First-principles data

According to DFT-HSE06, Ca replacing Al adjacent to Cl replacing O in α-Al2O3 (charge +1, spin 1/2, about C1 symmetry, nucleus: Al with 6 O at 1.80 to 2.04 Å, 2.01 Å from the atom with the most spin) (remark: the isotropic part lacks core polarization) has a ²⁷Al principal hyperfine constant Aii (smallest in magnitude) of -12.4 MHz, an intermediate-magnitude principal value of the ²⁷Al hyperfine tensor of -13.7 MHz and a principal ²⁷Al hyperfine coupling of largest magnitude of -14.8 MHz.

According to DFT-HSE06, Hf on Al's site in wurtzite AlN in P63mc (charge 0, spin 1/2, about Cs symmetry, nucleus: Al with 4 N at 1.87 to 1.90 Å, 5.33 Å from the atom with the most spin, mean of 2 alike) (remark: the isotropic part lacks core polarization) has a ²⁷Al principal hyperfine constant Aii (smallest in magnitude) of 23.1 MHz, an intermediate-magnitude principal value of the ²⁷Al hyperfine tensor of 23.2 MHz and a principal ²⁷Al hyperfine coupling of largest magnitude of 26.7 MHz.